DFT results

| compound | symmetry | case | observed | method | remark | result |
|---|---|---|---|---|---|---|
| Tl2SnCl6 | Fm-3m | +0.75% biaxial strain in the (001) plane | - | LDA | doubtful | hole mass (harmonic mean over directions) 0.804 m_e |
| Sb4TeSe3Cl4 | P3m1 | - | - | LDA | - | hole mass (harmonic mean over directions) 0.704 m_e |
| RbAgSiH₆ | P312 | - | - | rMS-RPBEl | - | hole mass (harmonic mean over directions) 0.862 m_e |
| AuGaS2 | I-42d | - | - | r²SCAN | - | hole mass (harmonic mean over directions) 0.189 m_e |
| chalcopyrite CdSnP₂ | - | (100) biaxial strain, ε∥ = +2%, ε⊥ = 0 | - | r²SCAN | - | hole mass (harmonic mean over directions) 0.137 m_e; energy relative to the unstrained cell 8.282 meV/atom; mean in-plane stress, positive in tension 2.636 GPa |
| Zn2HfGeO6 | R3 | - | - | r²SCAN | doubtful | hole mass (harmonic mean over directions) 3.771 m_e |
| SrMg2P2O8 | R-3 | - | - | mBEEF | doubtful | hole mass (harmonic mean over directions) 2.597 m_e |
| Bi₂Se₃ | P31c | - | Bi2Se3 (R-3m): hole mass = 0.25 m_e (density-of-states, from transport) | PBEsol+D3(BJ) | doubtful | hole mass (harmonic mean over directions) 0.707 m_e |
| K₂Li₂HfS₄ | C2/m | +1.12% [010]/[001] shear strain | - | PBEsol | doubtful | hole mass (harmonic mean over directions) 0.677 m_e |
| AgC₄N₃ | Ima2 | -0.8% isotropic strain within the (010) plane | - | rev-vdW-DF2 | - | hole mass (harmonic mean over directions) 2.323 m_e; energy relative to the unstrained cell 0.394 meV/atom; mean in-plane stress, positive in tension -0.493 GPa |
| K₂TlPO₄ | Imm2 | +0.75% isotropic strain within the (001) plane | - | HLE17 | doubtful | hole mass (harmonic mean over directions) 1.837 m_e |
| CsBrCl2 | P63/mmc | - | - | LDA | - | hole mass (harmonic mean over directions) 2.405 m_e |